| crystal | system | theory | remark | result |
|---|---|---|---|---|
| aqueous cleavage of the Ge-Cl bond of Ge(OH)3-Cl by H2O2 (keeping its O-O bond) | 3 added explicit waters, c(etchant) = 1 mol/L, along the associative path | ωB97M-V/SMD//B3LYP-D4 | this method missed its lab check | electronic energy of the reactant complex relative to the isolated reactants -47.6 kJ/mol; electronic energy of TS1 (Ge–O bond formation and H transfer) relative to the separated reactants -20.6 kJ/mol; electronic energy of the adduct intermediate relative to the separated reactants -31.1 kJ/mol; relative electronic energy of TS2 (Ge-Cl scission, separated reactants as zero) -17.2 kJ/mol; electronic energy of the product complex relative to the isolated reactants -29.1 kJ/mol |
| cleavage of the Si–O bond in the Sn silicate model cluster Si(OH)₃-OSn(OH)₃ by aqueous HF | 3 added explicit waters, c(etchant) = 1 mol/L, along the associative path | ωB97M-V/SMD//B3LYP-D4 | this method missed its lab check; includes the metal's uptake of water; the metal may hold too few waters; forms with a further bridge, which can be much lower, were left out | electronic energy of the reactant complex relative to the isolated reactants -117.6 kJ/mol; electronic energy of the Si–F bond-forming first transition state with respect to the separated reactants -58.4 kJ/mol; electronic energy of the adduct intermediate relative to the separated reactants -123.0 kJ/mol; relative electronic energy of TS2 (Si-O scission, separated reactants as zero) -101.7 kJ/mol; electronic energy of the product complex relative to the isolated reactants -111.9 kJ/mol |
| aqueous Si-O scission with HF₂⁻ as the etching species (SiF₃-OSi(OH)₂F cluster for SiO₂) | 3 added explicit waters, c(etchant) = 1 mol/L, along the associative path | ωB97M-V/SMD//B3LYP-D4 | this method missed its lab check | electronic energy of the reactant complex relative to the isolated reactants -69.3 kJ/mol; electronic energy of TS1 (Si–F bond formation and H transfer) relative to the separated reactants -68.1 kJ/mol; relative electronic energy of the first intermediate (adduct, separated reactants = 0) -115.7 kJ/mol; electronic energy of the second transition state relative to the separated reactants (Si-F forms and H transfer) -97.2 kJ/mol; ΔE_el(separated reactants → adduct IM2) -128.5 kJ/mol; relative electronic energy of TS3 (H transfer, separated reactants set to zero) -130.7 kJ/mol |
| the aqueous cleavage of the Nb-O bond of NbO(OH)2-ONbO(OH)2 (a cluster model of Nb2O5) by HF | 3 further explicit waters, etchant at 1 mol/L, a path on which the metal first binds the new group | ωB97M-V/SMD//B3LYP-D4 | this method missed its lab check; includes the metal's uptake of water; the metal may hold too few waters; forms with a further bridge, which can be much lower, were left out | electronic energy of the reactant complex relative to the isolated reactants -62.2 kJ/mol; ΔE_el(separated reactants → TS1, Nb–F formation + 2 H transfers) -41.6 kJ/mol; electronic energy of the uncleaved intermediate with a new non-water group attached to the metal, relative to the sum of the isolated reactant energies -122.0 kJ/mol; electronic energy of the product complex relative to the isolated reactants -93.7 kJ/mol |
| Ta-O bond breaking by H₃PO₄(aq) in Ta₂O₅ modeled as a TaO(OH)₂-OTaO(OH)₂ cluster | extra explicit waters: 3, etchant: 1 M, path: new group binds to the metal first | ωB97M-V/SMD//B3LYP-D4 | this method missed its lab check; includes the metal's uptake of water; the metal may hold too few waters; forms with a further bridge, which can be much lower, were left out | electronic energy of the reactant complex relative to the isolated reactants -165.4 kJ/mol; electronic energy of the Ta–O bond-forming first transition state with respect to the separated reactants -142.1 kJ/mol; ΔE_elec of Int1 (incoming non-aqua ligand coordinated to the metal, bond not yet cleaved) relative to infinitely separated reactants -194.5 kJ/mol; electronic energy of the transition state involving 2 hydrogen transfers (TS2) referenced to the infinitely separated reactants -143.7 kJ/mol; electronic energy, with respect to the isolated reactants, of the second intermediate with the bond unbroken and a new group other than H2O bound to the metal centre -186.9 kJ/mol; electronic energy change from the separated reactants to transition state 3 (Ta-O bond dissociation) -157.3 kJ/mol |
| aqueous cleavage of the Si-O bond of Si(OPO(OH)2)(OSiH3)2-OSiH3 (a cluster model of SiO2) by F⁻ | 3 added explicit waters, c(etchant) = 1 mol/L, along the associative path | ωB97M-V/SMD//B3LYP-D4 | this method missed its lab check | electronic energy of the reactant complex relative to the isolated reactants -89.7 kJ/mol; electronic energy of TS1 (Si–F bond formation and H transfer) relative to the separated reactants -84.8 kJ/mol; electronic energy of the adduct intermediate relative to the separated reactants -110.6 kJ/mol; electronic energy ΔE_el of the second TS (H transfer with rupture of the Si–O bond) referenced to the infinitely separated reactants -77.8 kJ/mol; electronic energy of the product complex relative to the isolated reactants -94.5 kJ/mol |
| HF-assisted Si-Ge hydrolysis step in aqueous etching of SiGe (modeled by the Si(GeH₃)(OH)₂-GeH₃ cluster) | with 3 extra water molecules treated explicitly, 1 mol L⁻¹ etchant, direct pathway involving no adduct | ωB97M-V/SMD//B3LYP-D4 | this method missed its lab check | electronic energy of the reactant complex relative to the isolated reactants -42.8 kJ/mol; electronic energy of the first transition state relative to the separated reactants (Si-O forms, Si-Ge breaks and H transfer) 23.9 kJ/mol; relative electronic energy of the bond-cleaved intermediate with a new group on the central atom (separated reactants as zero) 8.8 kJ/mol; electronic energy of the transition state involving 2 hydrogen transfers (TS2) referenced to the infinitely separated reactants 25.4 kJ/mol; electronic energy of the product complex relative to the isolated reactants -123.3 kJ/mol |
| the aqueous cleavage of the P-O bond of PO(OH)2-OPO(OH)2 (a cluster model of phosphosilicate glass) by F⁻ | 3 further explicit waters, etchant at 1 mol/L, associative path | ωB97M-V/SMD//B3LYP-D4 | this method missed its lab check | electronic energy of the reactant complex relative to the isolated reactants -131.1 kJ/mol; electronic energy of TS1 (P–F bond formation and H transfer) relative to the separated reactants -51.6 kJ/mol; electronic energy of the adduct intermediate relative to the separated reactants -80.3 kJ/mol; electronic energy change from the separated reactants to the second transition state, in which the P–O bond is cleaved and 2 H transfers take place -74.7 kJ/mol; electronic energy of the product complex relative to the isolated reactants -156.2 kJ/mol |
| aqueous cleavage of the Ti-N bond of Ti(NH2)3-NHTi(NH2)3 (a cluster model of a nitrogen-rich nitride of Ti) by HO2⁻ (keeping its O-O bond) | with 3 extra water molecules treated explicitly, 1 mol L⁻¹ etchant, direct pathway involving no adduct | ωB97M-V/SMD//B3LYP-D4 | this method missed its lab check; includes the metal's uptake of water; the metal may hold too few waters; forms with a further bridge, which can be much lower, were left out | electronic energy of the reactant complex relative to the isolated reactants -391.9 kJ/mol; electronic energy of the transition state relative to the separated reactants (Ti-O forms and Ti-N breaks) -354.4 kJ/mol; electronic energy of the product complex relative to the isolated reactants -428.0 kJ/mol |
| aqueous-phase Si–F bond scission in Si(OH)₃-F by water (aided by NH₃) | 3 added explicit waters, c(etchant) = 1 mol/L, along the associative path | ωB97M-V/SMD//B3LYP-D4 | this method missed its lab check | electronic energy of the reactant complex relative to the isolated reactants -62.6 kJ/mol; electronic energy of the Si–O bond-forming first transition state with respect to the separated reactants -34.0 kJ/mol; relative electronic energy of the first intermediate (adduct, separated reactants = 0) -45.5 kJ/mol; electronic energy of TS2 (H transfer) relative to the separated reactants -41.9 kJ/mol; ΔE_el(separated reactants → adduct IM2) -69.1 kJ/mol; electronic energy change from the separated reactants to transition state 3 (Si-F bond dissociation) -45.1 kJ/mol |
| acid hydrolysis of the Si–N bond in the silicon nitride cluster model Si(NHSiH₃)(NH₂)₂-NH₂ by H₃O⁺ in aqueous solution | 3 added explicit waters, c(etchant) = 1 mol/L, along the associative path | ωB97M-V/SMD//B3LYP-D4 | this method missed its lab check | electronic energy of the reactant complex relative to the isolated reactants -87.3 kJ/mol; electronic energy of the Si–O bond-forming first transition state with respect to the separated reactants -78.3 kJ/mol; relative electronic energy of the first intermediate (adduct, separated reactants = 0) -95.5 kJ/mol; electronic energy of TS2 (H transfer) relative to the separated reactants -82.6 kJ/mol; ΔE_el(separated reactants → adduct IM2) -85.1 kJ/mol; ΔE_el for separated reactants → TS3 (2 H transferred) -79.7 kJ/mol |
| the aqueous cleavage of the Si-O bond of SiF3-OSi(CH3)3 (a cluster model of a silylated oxide or low-k film) by HF with H3O⁺ | 3 further explicit waters, etchant at 1 mol/L, its parts already together, associative path | ωB97M-V/SMD//B3LYP-D4 | this method missed its lab check | electronic energy of the reactant complex relative to the isolated reactants -32.3 kJ/mol; electronic energy of TS1 (Si–F bond formation and H transfer) relative to the separated reactants -22.9 kJ/mol; relative electronic energy of the first intermediate (adduct, separated reactants = 0) -49.5 kJ/mol; electronic energy of TS2 (H transfer) relative to the separated reactants -34.6 kJ/mol; ΔE_el(separated reactants → adduct IM2) -46.0 kJ/mol; ΔE_el(TS3, Si–O formation) vs. separated reactants -45.3 kJ/mol |
| Si-O bond breaking by H₃PO₄(aq) plus H₃O⁺(aq) in SiO₂ modeled as a Si(OH)F₂-OSiH₃ cluster | microsolvated by 3 additional H2O, c(preassociated etchant) = 1 mol/L, associative path | ωB97M-V/SMD//B3LYP-D4 | this method missed its lab check | electronic energy of the reactant complex relative to the isolated reactants -41.5 kJ/mol; electronic energy of the Si–O bond-forming first transition state with respect to the separated reactants -32.4 kJ/mol; relative electronic energy of the first intermediate (adduct, separated reactants = 0) -42.0 kJ/mol; electronic energy of TS2 (H transfer) relative to the separated reactants -13.9 kJ/mol; ΔE_el(separated reactants → adduct IM2) -16.0 kJ/mol; electronic energy change from the separated reactants to transition state 3 (Si-O bond dissociation) -9.7 kJ/mol |
| GeH₂(SiH₃)-SiH₃ + Cl₂ reaction in water (Ge–Si bond oxidation, cluster model of SiGe) | 3 extra explicit waters, c(etchant) = 1 mol/L, oxidation in one step | ωB97M-V/SMD//B3LYP-D4 | this method missed its lab check | electronic energy of the reactant complex relative to the isolated reactants -24.2 kJ/mol; electronic energy of the transition state relative to the separated reactants (Ge-Cl forms, Si-Cl forms, Ge-Si breaks and Cl-Cl breaks) 46.2 kJ/mol; electronic energy of the product complex relative to the isolated reactants -395.9 kJ/mol |
| the aqueous cleavage of the Si-O bond of Si(OH)2F-OSi(OH)3 (a cluster model of SiO2) by HCl | 3 further explicit waters, etchant at 1 mol/L, its parts already together, associative path | ωB97M-V/SMD//B3LYP-D4 | this method missed its lab check | electronic energy of the reactant complex relative to the isolated reactants -69.9 kJ/mol; electronic energy of TS1 (Si–Cl bond formation and H transfer) relative to the separated reactants 8.7 kJ/mol; electronic energy of the adduct intermediate relative to the separated reactants 6.4 kJ/mol; relative electronic energy of TS2 (Si-O scission, separated reactants as zero) 14.9 kJ/mol; electronic energy of the product complex relative to the isolated reactants -5.6 kJ/mol |
| reaction in water in which the HO₂⁻ anion oxidizes the Ge–H bond of the Ge cluster model GeH(GeH₃)₂-H | 1 further explicit water, etchant at 1 mol/L, one-step oxidation | ωB97M-V/SMD//B3LYP-D4 | this method missed its lab check; with so few waters the separated reactants lie too high, so the etchant seems too reactive | electronic energy of the reactant complex relative to the isolated reactants -19.1 kJ/mol; electronic energy of the product complex relative to the isolated reactants -385.9 kJ/mol |
| the aqueous cleavage of the Hf-O bond of Hf(OH)3-OAl(OH)2(H2O) (a cluster model of doped or mixed HfO2) by F⁻ | 3 further explicit waters, etchant at 1 mol/L, a path on which the metal first binds the new group | ωB97M-V/SMD//B3LYP-D4 | this method missed its lab check; includes the metal's uptake of water; the metal may hold too few waters; forms with a further bridge, which can be much lower, were left out | electronic energy of the reactant complex relative to the isolated reactants -157.4 kJ/mol; electronic energy of the Hf–F bond-forming first transition state with respect to the separated reactants -125.0 kJ/mol; electronic energy of the uncleaved intermediate with a new non-water group attached to the metal, relative to the sum of the isolated reactant energies -182.0 kJ/mol; relative electronic energy of TS2 (Hf-O scission, separated reactants as zero) -131.5 kJ/mol; electronic energy of the product complex relative to the isolated reactants -172.2 kJ/mol |
| aqueous cleavage of the Ge-Si bond of Ge(OSiH3)2(SiH3)-SiH3 (a cluster model of SiGe under its native oxide) by water | 3 additional explicit water molecules, pure water, direct pathway without an adduct | ωB97M-V/SMD//B3LYP-D4 | this method missed its lab check | electronic energy of the reactant complex relative to the isolated reactants -33.5 kJ/mol; electronic energy of the first transition state relative to the separated reactants (Ge-O forms, Ge-Si breaks and H transfer) 103.9 kJ/mol; relative electronic energy of the bond-cleaved intermediate with a new group on the central atom (separated reactants as zero) 109.9 kJ/mol; electronic energy of the transition state involving 2 hydrogen transfers (TS2) referenced to the infinitely separated reactants 117.0 kJ/mol; electronic energy of the product complex relative to the isolated reactants -54.2 kJ/mol |
| rupture of the Hf–N linkage of Hf(OH)₃-NH₂, a molecular model of the oxidised hafnium nitride surface, by the F⁻ anion in aqueous medium | extra explicit waters: 3, etchant: 1 M, path: new group binds to the metal first | ωB97M-V/SMD//B3LYP-D4 | this method missed its lab check; includes the metal's uptake of water; the metal may hold too few waters | electronic energy of the reactant complex relative to the isolated reactants -178.8 kJ/mol; electronic energy of the Hf–F bond-forming first transition state with respect to the separated reactants -157.1 kJ/mol; electronic energy of the uncleaved intermediate with a new non-water group attached to the metal, relative to the sum of the isolated reactant energies -208.7 kJ/mol; relative electronic energy of TS2 (Hf-N scission, separated reactants as zero) -168.0 kJ/mol; electronic energy of the product complex relative to the isolated reactants -196.2 kJ/mol |
| Si-H bond breaking in SiF₃-H (etch species: HF₂⁻, solvent: water) | 3 added explicit waters, c(etchant) = 1 mol/L, along the associative path | ωB97M-V/SMD//B3LYP-D4 | this method missed its lab check | electronic energy of the reactant complex relative to the isolated reactants -16.8 kJ/mol; relative electronic energy of the first intermediate (adduct, separated reactants = 0) -83.6 kJ/mol; electronic energy of the second transition state relative to the separated reactants (Si-F forms and 2 H transfers) -66.2 kJ/mol; ΔE_el(separated reactants → adduct IM2) -91.5 kJ/mol; electronic energy of the third transition state relative to the separated reactants (Si-H breaks and H transfer) -64.1 kJ/mol; electronic energy of the product complex relative to the isolated reactants -184.1 kJ/mol |
| wet-etch step in which aqueous F⁻ breaks the Ge-Si bond of the SiGe cluster model Ge(SiH₃)(OH)₂-SiH₃ | with 6 extra water molecules treated explicitly, 1 mol L⁻¹ etchant, direct pathway involving no adduct | ωB97M-V/SMD//B3LYP-D4 | this method missed its lab check | electronic energy of the reactant complex relative to the isolated reactants -60.1 kJ/mol; electronic energy of the first transition state relative to the separated reactants (Ge-F forms and Ge-Si breaks) 63.4 kJ/mol; relative electronic energy of the bond-cleaved intermediate with a new group on the central atom (separated reactants as zero) 50.8 kJ/mol; electronic energy of TS2 (H transfer) relative to the separated reactants 64.6 kJ/mol; electronic energy of the product complex relative to the isolated reactants -40.9 kJ/mol |
| aqueous cleavage of the In-O bond of In(OH)2(H2O)-OZn(OH)(H2O)2 (a cluster model of an oxide of In, Ga, Zn or Sn, such as IGZO or ITO) by acid hydrolysis with H3O⁺ | 3 additional explicit water molecules, 1 M etchant, hydrolysis | ωB97M-V/SMD//B3LYP-D4 | this method missed its lab check; includes the metal's uptake of water; the metal may hold too few waters; forms with a further bridge, which can be much lower, were left out | electronic energy of the reactant complex relative to the isolated reactants -123.6 kJ/mol; ΔE‡ for In–O cleavage relative to separated reactants -81.5 kJ/mol; electronic energy of the product complex relative to the isolated reactants -102.1 kJ/mol |
| aqueous cleavage of the Ge-H bond of GeH(GeH3)2-H (a cluster model of germanium) by HO2⁻ (keeping its O-O bond) | with 3 extra water molecules treated explicitly, 1 mol L⁻¹ etchant, direct pathway involving no adduct | ωB97M-V/SMD//B3LYP-D4 | this method missed its lab check | electronic energy of the reactant complex relative to the isolated reactants -26.7 kJ/mol; electronic energy of the transition state relative to the separated reactants (Ge-O forms, Ge-H breaks and H transfer) 86.1 kJ/mol; electronic energy of the product complex relative to the isolated reactants -5.2 kJ/mol |
| aqueous oxidation of the Si-H bond of Si(SiH3)(PH2)(OH)-H (a cluster model of silicon with phosphorus) by H2O2 | 3 extra explicit H2O, [etchant] = 1 M, multistep oxidation pathway | ωB97M-V/SMD//B3LYP-D4 | this method missed its lab check | electronic energy of the reactant complex relative to the isolated reactants -30.7 kJ/mol; electronic energy of TS1 (Si–O bond formation and H transfer) relative to the separated reactants 18.6 kJ/mol; electronic energy of the adduct intermediate relative to the separated reactants 17.5 kJ/mol; electronic energy of the second transition state relative to the separated reactants (H-O forms, Si-H breaks, O-O breaks and H transfer) 66.9 kJ/mol; electronic energy of the product complex relative to the isolated reactants -485.4 kJ/mol |
| OH⁻-mediated Ge–O cleavage of Ge(OH)₂F-OSiH₃, a cluster model of oxidized SiGe, in aqueous solution | 3 added explicit waters, c(etchant) = 1 mol/L, along the associative path | ωB97M-V/SMD//B3LYP-D4 | this method missed its lab check | electronic energy of the reactant complex relative to the isolated reactants -103.8 kJ/mol; ΔE_el(separated reactants → TS1, Ge–O formation + 2 H transfers) -67.3 kJ/mol; electronic energy of the adduct intermediate relative to the separated reactants -150.6 kJ/mol; relative electronic energy of TS2 (Ge-O scission, separated reactants as zero) -91.1 kJ/mol; electronic energy of the product complex relative to the isolated reactants -134.1 kJ/mol |
| hydrolytic cleavage of the tin–oxygen bond of the SnO₂ model compound Sn(OH)₃-OSn(OH)₃ by H2O in an aqueous medium | pure-water hydrolysis, 3 explicit water molecules added | ωB97M-V/SMD//B3LYP-D4 | this method missed its lab check; includes the metal's uptake of water; the metal may hold too few waters; forms with a further bridge, which can be much lower, were left out | electronic energy of the reactant complex relative to the isolated reactants -146.9 kJ/mol; ΔE‡ for Sn–O cleavage relative to separated reactants -104.6 kJ/mol; electronic energy of the product complex relative to the isolated reactants -108.8 kJ/mol |
| the aqueous cleavage of the Si-Si bond of SiH(OSiH3)(SiH3)-SiH3 (a cluster model of silicon's native oxide) by OH⁻ | 3 further explicit waters, etchant at 1 mol/L, associative path | ωB97M-V/SMD//B3LYP-D4 | this method missed its lab check | electronic energy of the reactant complex relative to the isolated reactants -24.5 kJ/mol; electronic energy of TS1 (Si–O bond formation and H transfer) relative to the separated reactants -29.5 kJ/mol; relative electronic energy of the first intermediate (adduct, separated reactants = 0) -70.9 kJ/mol; TS2 electronic energy referenced to the free reactants (Si-Si bond-breaking step) -52.2 kJ/mol; ΔE_el(separated reactants → IM2, bond broken and new group on the central atom) -69.2 kJ/mol; relative electronic energy of TS3 (H transfer, separated reactants set to zero) -56.5 kJ/mol |
| aqueous hydrolysis of the Si-O bond of Si(NH₂)₃-OSiH₃ (SiON cluster model) assisted by H₃PO₄ | 3 added explicit waters, c(etchant) = 1 mol/L, along the associative path | ωB97M-V/SMD//B3LYP-D4 | this method missed its lab check | electronic energy of the reactant complex relative to the isolated reactants -69.3 kJ/mol; electronic energy of the Si–O bond-forming first transition state with respect to the separated reactants -64.2 kJ/mol; relative electronic energy of the first intermediate (adduct, separated reactants = 0) -76.1 kJ/mol; electronic energy of TS2 (H transfer) relative to the separated reactants -64.6 kJ/mol; ΔE_el(separated reactants → adduct IM2) -78.0 kJ/mol; ΔE_el for separated reactants → TS3 (2 H transferred) -76.9 kJ/mol |
| Si-Ge bond oxidation by CH3CO3H(aq) (SiGe under native oxide, cluster model Si(OSiH₃)₂(GeH₃)-GeH₃) | 3 extra explicit H2O, [etchant] = 1 M, multistep oxidation pathway | ωB97M-V/SMD//B3LYP-D4 | this method missed its lab check | electronic energy of the reactant complex relative to the isolated reactants -39.2 kJ/mol; electronic energy of TS1 (Si–O bond formation and H transfer) relative to the separated reactants -2.6 kJ/mol; electronic energy of the adduct intermediate relative to the separated reactants -6.8 kJ/mol; electronic energy of the second transition state relative to the separated reactants (Ge-O forms, Si-Ge breaks, O-O breaks and 2 H transfers) 14.3 kJ/mol; electronic energy of the product complex relative to the isolated reactants -528.5 kJ/mol |
| Si-N bond breaking in silicon nitride (modeled by the cluster Si(OH)₃-NH₂) by H2O with assistance from 1,2-ethanediamine in aqueous solution | 3 added explicit waters, c(etchant) = 1 mol/L, along the associative path | ωB97M-V/SMD//B3LYP-D4 | this method missed its lab check | electronic energy of the reactant complex relative to the isolated reactants -56.7 kJ/mol; electronic energy of TS1 (Si–O bond formation and H transfer) relative to the separated reactants -21.3 kJ/mol; relative electronic energy of the first intermediate (adduct, separated reactants = 0) -62.7 kJ/mol; electronic energy of TS2 (H transfer) relative to the separated reactants -60.6 kJ/mol; ΔE_el(separated reactants → adduct IM2) -84.7 kJ/mol; electronic energy change from the separated reactants to transition state 3 (Si-N bond dissociation) -62.9 kJ/mol |
| aqueous cleavage of the Si-H bond of Si(NH2)3-H (a cluster model of hydrogen-rich nitride or polysilazane) by water | model with 3 extra explicit waters, reacting associatively in pure water | ωB97M-V/SMD//B3LYP-D4 | this method missed its lab check | electronic energy of the reactant complex relative to the isolated reactants -35.7 kJ/mol; electronic energy of TS1 (Si–O bond formation and H transfer) relative to the separated reactants 26.5 kJ/mol; relative electronic energy of the first intermediate (adduct, separated reactants = 0) -76.5 kJ/mol; electronic energy of the second transition state relative to the separated reactants (Si-O forms and 2 H transfers) -7.2 kJ/mol; ΔE_el(separated reactants → adduct IM2) -89.3 kJ/mol; electronic energy change from the separated reactants to transition state 3 (Si-H bond dissociation) -6.8 kJ/mol |
| aqueous reaction Ge(OH)₃-OH + HF₂⁻ (Ge–O bond scission) | 3 added explicit waters, c(etchant) = 1 mol/L, along the associative path | ωB97M-V/SMD//B3LYP-D4 | this method missed its lab check | electronic energy of the reactant complex relative to the isolated reactants -54.2 kJ/mol; electronic energy of the Ge–F bond-forming first transition state with respect to the separated reactants -39.1 kJ/mol; relative electronic energy of the first intermediate (adduct, separated reactants = 0) -58.9 kJ/mol; electronic energy of the transition state involving 2 hydrogen transfers (TS2) referenced to the infinitely separated reactants -42.2 kJ/mol; ΔE_el(separated reactants → adduct IM2) -64.3 kJ/mol; electronic energy change from the separated reactants to transition state 3 (Ge-O bond dissociation) -50.4 kJ/mol |